{"formula": "AgReO4", "sg": "I41cd", "xc": "rev-vdW-DF2", "hole mass (harmonic mean over directions) [m_e]": 4.697}